compound, space group, system, theory, theoretical bandgap energy [eV]
RhCuGa2, "I-4m2, no. 119", fixed CoCuGa2 cell, HSE, 0.00
Hf3In, "Fmmm, no. 69", -, vdW-DF3-opt1, 0.00